Crystal & Symmetry & Theory & Remark & Top optical phonon [cm⁻¹] \\
\hline
CaHOAt & C2/m, #12 & DFT (PBEsol) & without LO-TO splitting & 3567 \\
Fe$_{5}$NiAl$_{6}$ & Cmmm, #65 & PET-OMat-S (machine-learned potential) & without LO-TO splitting & 379 \\